Simulation summary

At the G₀W₀@r²SCAN level, SnWO4 (Pnna) (gap: G0W0) shows a calculated least direct gap by G0W0, before the exciton of 2.62 eV.